Simulation summary

LAK gives Mg2Pd5PtB (#107) (remark: doubtful: it includes the strain energy of another functional's geometry) a formation energy referenced to the Fm-3m phases of Mg2Pt6B and Mg2Pd6B of -17.21 meV/atom.
HSE06 predicts that Mg2Pd2Pt4B (#139) (remark: doubtful: it includes the strain energy of another functional's geometry) has a formation energy referenced to the Fm-3m phases of Mg2Pt6B and Mg2Pd6B of -14.95 meV/atom.